First-principles data

With ωB97M-V//r²SCAN+rVV10, we obtain for the reaction O-H* + Hf(NMe2)4 → O-Hf(NMe2)3* + HNMe2 (Hf(NMe2)4 = tetrakis(dimethylamido)hafnium) at a full inhibitor layer of ethanol (bound by EtOH + OH* → C2H5O* + H2O; 5.4 per nm²) on amorphous Al2O3 with 7.2 OH per nm² (1.11 nm² cell) (remark: not checked against measurements; a surface atom is drawn up, over an unknown barrier; from a constrained structure, not a true saddle; one patch of a glass that a learned potential made; the slab has a lower form; the top may be a constrained point on the way into the layer) a transition-state energy referenced to the reactants at infinite separation of 0.28 eV.

With rev-vdW-DF2 on r²SCAN+rVV10 geometries, we obtain for one In atom on free-standing pristine monolayer 1H-MoTe2 (remark: not checked against measurements) a penetration barrier through the sheet from the landing site of 3.19 eV.

Calculations on atomic Si adsorbed on Ni/Si-terminated NiSi(111) precovered with 7.8 O per nm² (1.16 nm² of surface per periodic cell) with rev-vdW-DF2 (remark: the surface itself rearranges; the layer rearranges into a lower form than its reference; the layer has a lower arrangement that the search missed; the search may have missed a lower arrangement of the layer) yield a d_min(Si_ads-Si_surf) of 2.34 Å and a shortest interfacial Si–Ni bond, adsorbate Si to surface Ni of 2.35 Å.

With r²SCAN with a full core hole, we obtain for an O atom (neighbours Ga at 1.86 Å (which has 4 O), Zn at 1.97 Å (4 O), Ga at 2.14 Å (5 O), In at 2.37 Å (6 O)) in amorphous In-Ga-Zn oxide (In:Ga:Zn = 1:2:1) (defect-free, quenched sample 3, 1 eV broadening, energy scale calibrated to ZnO's measured peak) (remark: not checked against measurements; a learned potential made the glass) an absolute height of the 1st of 4 peaks in the oxygen K-edge absorption spectrum of 0.90 Mb, a maximum cross-section σ_max of O K-edge absorption peak 2 of 4 of 0.97 Mb, an O K-edge XAS peak height (absolute cross section, 3rd of 4 peaks) of 0.82 Mb and an oxygen K-edge X-ray absorption cross section at peak 4 of 4 of 0.36 Mb.